| compound | symmetry | functional | result |
|---|---|---|---|
| Pd-Au-Ga compound PdAu6Ga | I4/mmm | r²SCAN | bulk modulus K 149 GPa |
| CaMg7Si8O24 | P1 | r²SCAN | E_above_hull 11 meV/atom; energy of cohesion 6.08 eV per atom; mass per unit volume 3.19 g cm⁻³ |
| RbSnF5 | C2/c | r²SCAN | me* 0.82 m_e |
| rubidium manganese hydride (Rb2MnH6) | Fm-3m | r²SCAN | average manganese spin moment with its induced spin polarisation included 3 μ_B |
| indium vanadium chloride (In4VCl6) | P4/mnc | r²SCAN+U+rVV10 | calculated electronic band gap 1.78 eV |
| Cu5Au4 | P-1 | r²SCAN | electronic DOS at the Fermi energy 0.28 per eV per atom |
| Hf-Rh-Ir compound HfRhIr | P6_3/mmc | r²SCAN | plasma energy 4.28 eV; RMS Fermi velocity 4.46 ×10⁵ m/s; resistivity–mean free path product (ρλ) 13.4 ×10⁻¹⁶ Ω m²; plasma frequency along the direction where it is lowest 3.65 eV; max. plasma freq. 5.32 eV; electrical resistivity times electron mean free path (ρ·λ) for transport along the best axis 9.11 ×10⁻¹⁶ Ω m² |
| Hf-Fe-Pt compound Hf2FePt | P4/mmm | r²SCAN | 400–700 nm absorption cross section per volume of a sphere in water in the small-particle limit 16 μm²/μm³; 700–1350 nm absorption cross section per volume of a sphere in water in the small-particle limit 7.0 μm²/μm³ |
| K2PuBr4Cl2 | C2/m | r²SCAN+rVV10 shifted to the HSE06 gap | zero-frequency electronic refractive index 1.83; high-frequency dielectric constant ε∞ 3.37; n(589 nm) 1.92; optical birefringence (λ → ∞) 0.078; optical birefringence at 589 nm 0.126; direct-transition absorption onset at α = 1 × 10⁴ cm⁻¹ 2.37 eV |
| Sb3Si3Y10 | P-62m | r²SCAN | average partial charge on yttrium by Bader partitioning 1.36 e; average partial charge on silicon by Bader partitioning -2.32 e; average partial charge on antimony by Bader partitioning -2.09 e |
| Ca2SiS4 | P21 | r²SCAN shifted to the HSE06 gap | nb(589 nm) 2.23; c-axis refractive index at 589 nm 2.26; refractive index at 589 nm normal to the bc plane 2.27 |
| scandium gallium sulfide (Sc4Ga2S) | C2/m | r²SCAN | calculated electronic band gap 0.00 eV |